DFT results

| compound | symmetry | system | functional | result |
|---|---|---|---|---|
| In3Ga3As4Sb2 | Pm | - | DFT-PBEsol | calculated HOMO-LUMO gap 0.000 eV |
| ZrSn₃S₇Se | No. 1 | neutral native Se interstitial, periodic cell with 24 atoms | DFT (LDA) | calculated HOMO-LUMO gap 0.000 eV |
| TiGaF5 | C2/c | La substituting for Ti, 1 in 4 | DFT-HSE06 | calculated HOMO-LUMO gap 0.670 eV; net spin magnetization integrated over the cell 1 μB; maximum local spin moment 0.624 μB |
| Hf₂SSe₃ | No. 156 | Bi on the Hf site (next to 6 Se), 1 of 8 replaced | DFT (LDA) | calculated HOMO-LUMO gap 0.000 eV |